amorphous multicomponent oxide with In, Ga and Zn cations in a mole ratio of 1:2:1, H atom (neighbours Ga at 1.58 Å (which has 3 O); nearest O at 2.45 and 2.64 Å) at an O vacancy holding one H (charge 0; as H on metal; the missing O was bonded to 2 Ga and 1 Zn; nearest metals Ga at 1.6 Å, Zn at 2.1 Å, Ga at 2.3 Å, Ga at 3.1 Å and Zn at 3.1 Å) by LAK on r²SCAN geometries (remark: a learned potential made the glass; this form is never the stable one in HSE06) -> l = 0 component of the spin population in the atom's PAW augmentation sphere 0.009 electrons
a-InGaZnO4, In atom (neighbours O at 2.04, 2.09, 2.12 and 2.23 Å; nearest metal Ga at 2.95 Å; 2.37 Å from the defect) at an O vacancy (charge +1; the missing O was bonded to 1 In, 1 Ga and 1 Zn; nearest metals Ga at 1.7 Å, Zn at 2.1 Å, In at 2.4 Å, Zn at 3.0 Å and Ga at 3.5 Å) by DFT-r2SCAN (remark: a learned potential made the glass; this form is never the stable one in HSE06) -> l = 0 component of the spin population in the atom's PAW augmentation sphere 0.006 electrons, α minus β p-electron population in the atom's PAW sphere 0.007 electrons, d contribution to the atomic spin moment inside the PAW sphere 0.007 electrons
amorphous multicomponent oxide with In, Ga and Zn cations in a mole ratio of 4:2:3, In atom (neighbours O at 2.12, 2.16, 2.19, 2.20, 2.30 and 2.60 Å; nearest metal In at 3.33 Å; 6.97 Å from the defect) at an O vacancy (charge +1; the missing O was bonded to 2 In and 2 Zn; nearest metals In at 2.0 Å, Zn at 2.2 Å, Zn at 2.6 Å, In at 3.2 Å and In at 3.5 Å) by DFT-r2SCAN (remark: a learned potential made the glass; it may ionize in a larger cell; this form is never the stable one in HSE06) -> l = 0 component of the spin population in the atom's PAW augmentation sphere 0.006 electrons, α minus β p-electron population in the atom's PAW sphere 0.001 electrons, d contribution to the atomic spin moment inside the PAW sphere 0.000 electrons
amorphous multicomponent oxide with In, Ga and Zn cations in a mole ratio of 2:1:2, O atom (neighbours Zn at 1.93 Å (which has 3 O), In at 2.04 Å (5 O), In at 2.09 Å (5 O); 3.02 Å from the defect) at an O vacancy (charge +1; the missing O was bonded to 1 In and 3 Zn; nearest metals Zn at 1.5 Å, Zn at 2.1 Å, In at 2.5 Å, Zn at 3.5 Å and Ga at 3.6 Å) by LAK on r²SCAN geometries (remark: a learned potential made the glass; it may ionize in a larger cell; this form is never the stable one in HSE06) -> l = 0 component of the spin population in the atom's PAW augmentation sphere 0.003 electrons, α minus β p-electron population in the atom's PAW sphere 0.036 electrons
amorphous multicomponent oxide with In, Ga and Zn cations in a mole ratio of 5:1:3, In atom (neighbours O at 2.09, 2.11, 2.12, 2.13 and 2.32 Å; nearest metal Zn at 2.97 Å; 2.2 Å from the defect) at an O vacancy (charge +1; the missing O was bonded to 2 In, 1 Ga and 1 Zn; nearest metals Ga at 2.1 Å, In at 2.2 Å, In at 2.5 Å, Zn at 2.5 Å and In at 3.5 Å) by DFT-r2SCAN (remark: a learned potential made the glass; the structure isn't a minimum in HSE06; it may ionize in a larger cell; this form is never the stable one in HSE06) -> l = 0 component of the spin population in the atom's PAW augmentation sphere 0.012 electrons, α minus β p-electron population in the atom's PAW sphere 0.013 electrons, d contribution to the atomic spin moment inside the PAW sphere 0.007 electrons
amorphous indium-zinc oxide (1:1 In:Zn), Zn atom (neighbours O at 1.93, 1.96 and 1.97 Å; nearest metal In at 3.07 Å; 1.89 Å from the defect) at an O vacancy (charge +1; the missing O was bonded to 2 In and 3 Zn; nearest metals Zn at 1.9 Å, In at 2.2 Å, Zn at 2.4 Å, Zn at 2.6 Å and In at 2.6 Å) by HSE06 on r²SCAN geometries (remark: a learned potential made the glass; it may ionize in a larger cell; this form is never the stable one in HSE06) -> l = 0 component of the spin population in the atom's PAW augmentation sphere 0.031 electrons, α minus β p-electron population in the atom's PAW sphere 0.040 electrons, d contribution to the atomic spin moment inside the PAW sphere 0.011 electrons
amorphous gallium-zinc oxide (1:2 Ga:Zn), O atom (neighbours Ga at 1.81 Å (which has 3 O), Ga at 1.86 Å (4 O), Zn at 2.18 Å (5 O); 3.13 Å from the defect) at an O vacancy holding one H (charge 0; as H on metal; the missing O was bonded to 2 Ga and 1 Zn; nearest metals Zn at 1.6 Å, Ga at 1.8 Å, Zn at 3.0 Å, Ga at 3.0 Å and Zn at 3.4 Å) by HSE06 on r²SCAN geometries (remark: a learned potential made the glass; this form is never the stable one in HSE06) -> l = 0 component of the spin population in the atom's PAW augmentation sphere 0.003 electrons, α minus β p-electron population in the atom's PAW sphere 0.066 electrons
a-Ga2O3, Ga atom (neighbours O at 1.81, 1.86, 1.86 and 1.86 Å; nearest metal Ga at 2.78 Å; 4.67 Å from the defect) at an O vacancy (charge +1; the missing O was bonded to 3 Ga; nearest metals Ga at 1.7 Å, Ga at 2.5 Å, Ga at 2.6 Å, Ga at 3.6 Å and Ga at 3.6 Å) by DFT-r2SCAN (remark: a learned potential made the glass; this form is never the stable one in HSE06) -> l = 0 component of the spin population in the atom's PAW augmentation sphere 0.003 electrons, α minus β p-electron population in the atom's PAW sphere 0.002 electrons, d contribution to the atomic spin moment inside the PAW sphere 0.001 electrons
amorphous multicomponent oxide with In, Ga and Zn cations in a mole ratio of 2:3:1, Ga atom (neighbours O at 1.80, 1.86, 1.89, 1.90 and 2.17 Å; nearest metal Zn at 2.84 Å; 2.58 Å from the defect) at interstitial H (charge 0; as H on metal; nearest metals Zn at 1.8 Å, Ga at 2.6 Å, Ga at 2.7 Å, Ga at 2.9 Å and Zn at 3.1 Å) by LAK on r²SCAN geometries (remark: a learned potential made the glass; this form is never the stable one in HSE06) -> l = 0 component of the spin population in the atom's PAW augmentation sphere -0.002 electrons, α minus β p-electron population in the atom's PAW sphere -0.003 electrons, d contribution to the atomic spin moment inside the PAW sphere -0.001 electrons
amorphous indium-gallium oxide (1:5 In:Ga), In atom (neighbours O at 2.05, 2.14, 2.14, 2.15, 2.44 and 2.54 Å; nearest metal Ga at 2.94 Å; 4.66 Å from the defect) at an O vacancy (charge +1; the missing O was bonded to 3 Ga; nearest metals Ga at 1.8 Å, Ga at 2.2 Å, Ga at 2.2 Å, Ga at 2.7 Å and Ga at 3.4 Å) by DFT-r2SCAN (remark: a learned potential made the glass; this form is never the stable one in HSE06) -> l = 0 component of the spin population in the atom's PAW augmentation sphere 0.005 electrons, α minus β p-electron population in the atom's PAW sphere 0.003 electrons, d contribution to the atomic spin moment inside the PAW sphere 0.002 electrons
amorphous indium-gallium oxide (1:1 In:Ga), Ga atom (neighbours O at 1.83, 1.84 and 1.89 Å; nearest metal Ga at 3.02 Å; 1.77 Å from the defect) with the most spin in its sphere at an O vacancy (charge +1; the missing O was bonded to 3 Ga; nearest metals Ga at 1.8 Å, Ga at 2.5 Å, Ga at 2.7 Å, In at 3.0 Å and Ga at 3.3 Å) by HSE06 on r²SCAN geometries (remark: a learned potential made the glass; it may ionize in a larger cell; this form is never the stable one in HSE06) -> l = 0 component of the spin population in the atom's PAW augmentation sphere 0.118 electrons, α minus β p-electron population in the atom's PAW sphere 0.101 electrons, d contribution to the atomic spin moment inside the PAW sphere 0.008 electrons
amorphous multicomponent oxide with In, Ga and Zn cations in a mole ratio of 1:3:2, O atom (neighbours Ga at 1.81 Å (which has 4 O), Ga at 1.84 Å (4 O), Zn at 1.97 Å (4 O); 2.55 Å from the defect) at interstitial H (charge 0; as H on metal; nearest metals Zn at 1.7 Å, Ga at 2.8 Å, Ga at 2.8 Å, Zn at 3.0 Å and Zn at 3.1 Å) by DFT-r2SCAN (remark: a learned potential made the glass; the structure isn't a minimum in HSE06; this form is never the stable one in HSE06) -> l = 0 component of the spin population in the atom's PAW augmentation sphere 0.006 electrons, α minus β p-electron population in the atom's PAW sphere 0.046 electrons
amorphous gallium-zinc oxide (1:1 Ga:Zn), Zn atom (neighbours O at 1.89, 1.99 and 2.00 Å; nearest metal Zn at 2.85 Å; 2.96 Å from the defect) at an O vacancy (charge +1; the missing O was bonded to 2 Ga and 1 Zn; nearest metals Ga at 1.7 Å, Ga at 2.9 Å, Zn at 3.0 Å, Ga at 3.0 Å and Ga at 3.7 Å) by DFT-r2SCAN (remark: a learned potential made the glass; this form is never the stable one in HSE06) -> l = 0 component of the spin population in the atom's PAW augmentation sphere 0.001 electrons, α minus β p-electron population in the atom's PAW sphere 0.000 electrons, d contribution to the atomic spin moment inside the PAW sphere 0.001 electrons
amorphous gallium-zinc oxide (2:1 Ga:Zn), Ga atom (neighbours O at 1.82, 1.83 and 1.87 Å; H at 1.71 Å; nearest metal Ga at 2.82 Å; 1.68 Å from the defect) at an O vacancy holding one H (charge 0; as H on metal; the missing O was bonded to 3 Ga; nearest metals Ga at 1.7 Å, Ga at 1.9 Å, Ga at 2.2 Å, Zn at 3.1 Å and Ga at 3.1 Å) by HSE06 on r²SCAN geometries (remark: a learned potential made the glass; this form is never the stable one in HSE06) -> l = 0 component of the spin population in the atom's PAW augmentation sphere 0.004 electrons, α minus β p-electron population in the atom's PAW sphere 0.016 electrons, d contribution to the atomic spin moment inside the PAW sphere 0.018 electrons
amorphous multicomponent oxide with In, Ga and Zn cations in a mole ratio of 1:1:2, Zn atom (neighbours O at 1.95, 1.96, 2.00 and 2.14 Å; H at 1.67 Å; nearest metal Zn at 2.82 Å; 1.67 Å from the defect) at interstitial H (charge 0; as H on metal; nearest metals Zn at 1.7 Å, In at 2.2 Å, Zn at 2.4 Å, Zn at 2.6 Å and Zn at 3.2 Å) by HSE06 on r²SCAN geometries (remark: a learned potential made the glass; the structure isn't a minimum in HSE06; this form is never the stable one in HSE06) -> l = 0 component of the spin population in the atom's PAW augmentation sphere -0.010 electrons, α minus β p-electron population in the atom's PAW sphere 0.005 electrons, d contribution to the atomic spin moment inside the PAW sphere 0.091 electrons
amorphous multicomponent oxide with In, Ga and Zn cations in a mole ratio of 1:1:4, Ga atom (neighbours O at 1.85, 1.86 and 1.88 Å; nearest metal Zn at 2.87 Å; 1.78 Å from the defect) with the most spin in its sphere at an O vacancy (charge +1; the missing O was bonded to 1 In, 1 Ga and 2 Zn; nearest metals Ga at 1.8 Å, Zn at 2.0 Å, In at 2.5 Å, Zn at 2.6 Å and Ga at 3.2 Å) by DFT-r2SCAN (remark: a learned potential made the glass; this form is never the stable one in HSE06) -> l = 0 component of the spin population in the atom's PAW augmentation sphere 0.077 electrons, α minus β p-electron population in the atom's PAW sphere 0.093 electrons, d contribution to the atomic spin moment inside the PAW sphere 0.008 electrons
amorphous multicomponent oxide with In, Ga and Zn cations in a mole ratio of 3:1:1, In atom (neighbours O at 2.09, 2.11, 2.13 and 2.13 Å; nearest metal Ga at 3.39 Å; 2.12 Å from the defect) at an O vacancy (charge +1; the missing O was bonded to 3 In; nearest metals In at 2.1 Å, In at 2.1 Å, In at 2.1 Å, Ga at 3.5 Å and In at 3.8 Å) by HSE06 on r²SCAN geometries (remark: a learned potential made the glass; this form is never the stable one in HSE06) -> l = 0 component of the spin population in the atom's PAW augmentation sphere 0.020 electrons, α minus β p-electron population in the atom's PAW sphere 0.018 electrons, d contribution to the atomic spin moment inside the PAW sphere 0.008 electrons
amorphous multicomponent oxide with In, Ga and Zn cations in a mole ratio of 2:1:1, In atom (neighbours O at 2.12, 2.15, 2.23, 2.23, 2.24 and 2.33 Å; nearest metal Zn at 2.89 Å; 4.93 Å from the defect) at an O vacancy (charge +1; the missing O was bonded to 1 In, 1 Ga and 1 Zn; nearest metals Ga at 1.6 Å, In at 2.3 Å, Zn at 2.6 Å, Ga at 3.4 Å and Zn at 3.5 Å) by LAK on r²SCAN geometries (remark: a learned potential made the glass; this form is never the stable one in HSE06) -> l = 0 component of the spin population in the atom's PAW augmentation sphere 0.002 electrons, α minus β p-electron population in the atom's PAW sphere 0.001 electrons, d contribution to the atomic spin moment inside the PAW sphere 0.001 electrons
amorphous indium-zinc oxide (1:3 In:Zn), In atom (neighbours O at 2.09, 2.10, 2.16, 2.17 and 2.18 Å; H at 2.03 Å; nearest metal Zn at 2.99 Å; 2.03 Å from the defect) at an O vacancy holding two H (charge +1; as two H on metals; the missing O was bonded to 2 In and 2 Zn; nearest metals Zn at 1.8 Å, Zn at 2.4 Å, In at 2.5 Å, In at 2.6 Å and Zn at 2.7 Å) by HSE06 on r²SCAN geometries (remark: a learned potential made the glass; the structure isn't a minimum in HSE06; this form is never the stable one in HSE06) -> l = 0 component of the spin population in the atom's PAW augmentation sphere -0.005 electrons, α minus β p-electron population in the atom's PAW sphere 0.009 electrons, d contribution to the atomic spin moment inside the PAW sphere 0.019 electrons
amorphous gallium-zinc oxide (5:1 Ga:Zn), Ga atom (neighbours O at 1.88, 1.88 and 1.89 Å; nearest metal Ga at 2.80 Å; 2.16 Å from the defect) with the most spin in its sphere at an O vacancy holding one H (charge 0; as H on metal; the missing O was bonded to 3 Ga; nearest metals Ga at 1.7 Å, Ga at 2.2 Å, Ga at 2.4 Å, Ga at 3.1 Å and Zn at 3.5 Å) by HSE06 on r²SCAN geometries (remark: a learned potential made the glass; this form is never the stable one in HSE06) -> l = 0 component of the spin population in the atom's PAW augmentation sphere 0.197 electrons, α minus β p-electron population in the atom's PAW sphere 0.128 electrons, d contribution to the atomic spin moment inside the PAW sphere 0.006 electrons
amorphous In-Ga-Zn oxide (In:Ga:Zn = 3:1:2), In atom (neighbours O at 2.07, 2.15, 2.16, 2.20 and 2.23 Å; nearest metal Zn at 3.23 Å; 4.2 Å from the defect) at interstitial H (charge 0; as H on metal; nearest metals Zn at 1.7 Å, In at 1.9 Å, In at 2.8 Å, Zn at 2.9 Å and Zn at 3.0 Å) by DFT-r2SCAN (remark: a learned potential made the glass; the structure isn't a minimum in HSE06; this form is never the stable one in HSE06) -> l = 0 component of the spin population in the atom's PAW augmentation sphere -0.004 electrons, α minus β p-electron population in the atom's PAW sphere -0.003 electrons, d contribution to the atomic spin moment inside the PAW sphere 0.002 electrons
amorphous indium-gallium oxide (1:2 In:Ga), H atom (neighbours Ga at 1.58 Å (which has 3 O); nearest O at 2.69 and 2.75 Å) at an O vacancy holding one H (charge 0; as H on metal; the missing O was bonded to 2 Ga; nearest metals Ga at 1.6 Å, Ga at 1.9 Å, Ga at 2.6 Å, In at 3.2 Å and Ga at 3.5 Å) by DFT-r2SCAN (remark: a learned potential made the glass; it may ionize in a larger cell; this form is never the stable one in HSE06) -> l = 0 component of the spin population in the atom's PAW augmentation sphere 0.042 electrons